{"formula": "YScIn2N4", "sg": "#10", "case": "Ti_Sc, on 1 of 4 sublattice sites", "xc": "EV93", "remark": "doubtful: the moment doesn't fit the electron count, so bands are partly filled on this k-mesh", "net spin magnetic moment per cell [Bohr magnetons]": 0.891, "maximum local spin moment [Bohr magnetons]": 0.576}
{"formula": "BaIn2S2Se2", "sg": "#66", "case": "As_S, on 1 of 8 sublattice sites", "xc": "LDA", "net spin magnetic moment per cell [Bohr magnetons]": 1.001, "maximum local spin moment [Bohr magnetons]": 0.316}
{"formula": "Li2SrSnSe4", "sg": "#121", "case": "Mg_Li, on 1 of 8 sublattice sites", "xc": "LDA", "computed width of the largest electronic gap close to EF [eV]": 1.496, "computed energy gap between occupied and unoccupied states [eV]": 0.000}
{"formula": "NbCo3Al2", "sg": "P4/mmm", "case": "Ge substituting for Al, 1 in 8", "xc": "r²SCAN", "substitutional energy [eV]": 0.67}
{"formula": "Mg3Sc4Rh (110)", "sg": "#123", "case": "d_slab = 6.9 Å", "xc": "HSE06", "density of electronic states g(E) within roughly 0.2 eV on either side of the Fermi level [states/eV per atom]": 0.619}
{"formula": "Zn2SnGeP4", "sg": "#82", "case": "Cd_Zn (site 2 of 2), on 1 of 10 sublattice sites", "xc": "r²SCAN", "cell parameter a [angstrom]": 5.577, "lattice constant c [angstrom]": 11.05, "average distance from the impurity site to the 4 nearest atoms [angstrom]": 2.542, "per-atom volume change ΔV/V0 [%]": 1.204}
{"formula": "In2Al5As5Sb2", "sg": "#8", "case": "neutral In_Al (site 2 of 5), 42 atoms per supercell, pure elements as reference", "xc": "GGA-PBEsol", "formation enthalpy [eV]": 0.44}
{"formula": "ilmenite-type ZnSiO3", "case": "Mg_Si, on 1 of 14 sublattice sites", "xc": "r²SCAN", "cell parameter a [angstrom]": 4.781, "lattice constant c [angstrom]": 13.72, "average distance from the impurity site to the 6 nearest atoms [angstrom]": 2.015, "per-atom volume change ΔV/V0 [%]": 0.993}